Compound	Symmetry	System	Theory	Remark	Result
CaCu₅	P6/mmm	(11-20)-oriented single crystal, current direction [0001], completely diffuse boundary scattering at the surfaces	r2SCAN + a Boltzmann size-effect model	not checked against measurements; its bulk resistivity comes from a calculation that missed its lab check	resistivity of a 5 nm wide square wire at 295 K 14.2 μΩ cm; resistivity of a 10 nm wide square wire at 295 K 8.82 μΩ cm; resistivity of a 20 nm wide square wire at 295 K 6.19 μΩ cm
Pt2Mo-type VNi₂	Immm	(010)-oriented single crystal, current direction [100], completely diffuse boundary scattering at the surfaces	r2SCAN + a Boltzmann size-effect model	not checked against measurements; its bulk resistivity comes from a calculation that missed its lab check	resistivity of a 5 nm wide square wire at 295 K 15.7 μΩ cm; resistivity of a 10 nm wide square wire at 295 K 12.3 μΩ cm; resistivity of a 20 nm wide square wire at 295 K 10.7 μΩ cm
PtCd	P4/mmm	(111) top surface, current along [1-10], single crystal with fully diffuse surfaces	r2SCAN + a Boltzmann size-effect model	not checked against measurements; its bulk resistivity comes from a calculation that missed its lab check	resistivity of a 5 nm wide square wire at 295 K 30.6 μΩ cm; resistivity of a 10 nm wide square wire at 295 K 17.6 μΩ cm; resistivity of a 20 nm wide square wire at 295 K 11.0 μΩ cm
MoP	P-6m2	averaged over orientations, single crystal with fully diffuse surfaces	RPBE + a Boltzmann size-effect model	not checked against measurements; its bulk resistivity comes from a calculation that missed its lab check	resistivity of a 5 nm wide square wire at 295 K 34.6 μΩ cm; resistivity of a 10 nm wide square wire at 295 K 22.9 μΩ cm; resistivity of a 20 nm wide square wire at 295 K 17.0 μΩ cm; resistivity of a 50 nm wide square wire at 295 K 13.7 μΩ cm
Li₂PtGa	F-43m	(001)-oriented single crystal, current direction [110], completely diffuse boundary scattering at the surfaces	r2SCAN + a Boltzmann size-effect model	not checked against measurements; its bulk resistivity comes from a calculation that missed its lab check	resistivity of a 5 nm wide square wire at 295 K 24.6 μΩ cm; resistivity of a 10 nm wide square wire at 295 K 16.5 μΩ cm; resistivity of a 20 nm wide square wire at 295 K 12.4 μΩ cm
hcp Pb	P63/mmc	(11-20) top surface, current in that plane and perpendicular to [0001], single crystal with fully diffuse surfaces	r2SCAN + a Boltzmann size-effect model	not checked against measurements; the phonons aren't converged; the lattice has imaginary phonons at 295 K in one or more functionals	resistivity of a 5 nm wide square wire at 295 K 43.5 μΩ cm; resistivity of a 10 nm wide square wire at 295 K 35.3 μΩ cm; resistivity of a 20 nm wide square wire at 295 K 31.3 μΩ cm
hexagonal WC	P-6m2	grain-boundary-free, perfectly rough surfaces (p = 0), orientationally averaged	RPBE + a Boltzmann size-effect model	not checked against measurements; its bulk resistivity comes from a calculation that missed its lab check	resistivity of a 5 nm wide square wire at 295 K 67.8 μΩ cm; resistivity of a 10 nm wide square wire at 295 K 40.6 μΩ cm; resistivity of a 20 nm wide square wire at 295 K 26.7 μΩ cm; resistivity of a 50 nm wide square wire at 295 K 18.2 μΩ cm
Os₂Al₃	I4/mmm	(100)-oriented single crystal, current direction [010], completely diffuse boundary scattering at the surfaces	r2SCAN + a Boltzmann size-effect model	not checked against measurements; its bulk resistivity comes from a calculation that missed its lab check	resistivity of a 5 nm wide square wire at 295 K 22.1 μΩ cm; resistivity of a 10 nm wide square wire at 295 K 16.2 μΩ cm; resistivity of a 20 nm wide square wire at 295 K 13.0 μΩ cm